First-principles data

compound  space group  case  functional  remark  ¹⁷O A-tensor eigenvalue of smallest magnitude [MHz]  intermediate-magnitude principal value of the ¹⁷O hyperfine tensor [MHz]  oxygen-17 hyperfine interaction tensor eigenvalue farthest from zero [MHz]  A_iso^core(¹⁷O) [MHz]
α-alumina  R-3c  zinc-vacancy pair (Zn(Al)–v(O)), charge +2, spin 1/2, about C1 symmetry, nucleus: O with 3 Al at 1.85 to 1.99 Å and 1 Zn at 1.90 Å, 3.87 Å from the atom with the most spin, mean of 2 alike  HSE06 hybrid DFT  -  7.00  7.27  -88.8  26.7
monoclinic gallium oxide  -  iron-lithium pair (Fe(Ga)–Li(Ga)), charge 0, spin 5/2, on the Ga site with 4 O at a mean 1.84 Å and the Ga site with 6 O at a mean 2.00 Å, about C1 symmetry, nucleus: O with 1 Li at 2.00 Å and 2 Ga at 2.01 to 2.02 Å, 4.3 Å from the atom with the most spin  HSE06 hybrid DFT  -  17.1  17.6  -63.7  23.0
monoclinic HfO2  P21/c  Zr on Hf's site next to interstitial O, charge -1, spin 1/2, about C1 symmetry, nucleus: O with 2 Hf at 2.04 to 2.14 Å and 1 Zr at 2.06 Å, 2.52 Å from the atom with the most spin  HSE06 hybrid DFT  this charge is never the stable one  -2.08  -2.17  -18.9  4.45
tetragonal rutile tin dioxide  -  substitutional mercury impurity at the tin site, charge 0, spin 1, about D2h symmetry, nucleus: O with 2 Sn at 2.04 Å and 1 Hg at 2.13 Å, 2.13 Å from the atom with the most spin, mean of 2 alike  HSE06 hybrid DFT  -  -18.4  -19.2  -71.6  14.6
alpha-quartz silica  -  magnesium-sodium pair (Mg(Si)–Na(i)), charge 0, spin 1/2, about C1 symmetry, nucleus: O with 1 Si at 1.64 Å, 1 Mg at 1.97 Å and 1 Na at 2.46 Å, with the most spin  HSE06 hybrid DFT  -  25.6  26.5  -224  70.0
monoclinic ZrO2  P21/c  Mg on Zr's site next to a vacancy of O, charge +1, spin 1/2, on the O site with 3 Zr at a mean 2.09 Å, about C1 symmetry, nucleus: O with 2 Zr at 2.01 to 2.12 Å and 1 Mg at 2.12 Å, 2.57 Å from the atom with the most spin  HSE06 hybrid DFT  this charge is never the stable one  -5.37  -5.72  -42.8  10.3
hexagonal lanthanum oxide  P-3m1  silicon-zirconium pair (Si(La)–Zr(La)), charge +1, spin 1/2, about Cs symmetry, nucleus: O with 1 Si at 1.65 Å, 1 Zr at 2.45 Å and 2 La at 2.62 Å, 2.45 Å from the atom with the most spin  HSE06 hybrid DFT  this charge is never the stable one  -15.9  -16.0  -19.2  0.08
rutile titanium dioxide  -  substitutional osmium impurity at the titanium site, charge 0, spin 1, about D2h symmetry, nucleus: O with 1 Os at 1.95 Å and 2 Ti at 2.00 Å, 1.95 Å from the atom with the most spin, mean of 2 alike  HSE06 hybrid DFT  -  -1.58  -7.03  8.47  5.75
HZO  Pc  silicon-hydrogen pair (Si(Hf)–H(i)), polar orthorhombic phase, Hf and Zr in alternate (001) planes, charge 0, spin 1/2, about C1 symmetry, nucleus: O with 1 Si at 1.64 Å, 1 Hf at 2.21 Å and 1 Zr at 2.22 Å, 1.64 Å from the atom with the most spin  HSE06 hybrid DFT  this charge is never the stable one  -44.3  -45.2  -82.0  9.21
wurtzite ZnO  P63mc  Na on Zn's site next to S on O's site, charge 0, spin 1/2, about C3v symmetry, nucleus: O with 3 Zn at 1.91 to 1.94 Å and 1 Na at 2.13 Å, 3.44 Å from the atom with the most spin, mean of 3 alike  HSE06 hybrid DFT  this charge is never the stable one  1.20  1.30  -17.9  5.46
rutile germanium dioxide  P42/mnm  substitutional iridium impurity at the germanium site, charge +1, spin 1, about D2h symmetry, nucleus: O with 3 Ge at 1.88 to 1.92 Å, 3.46 Å from the atom with the most spin, mean of 4 alike  HSE06 hybrid DFT  -  -1.04  -1.70  -2.80  0.30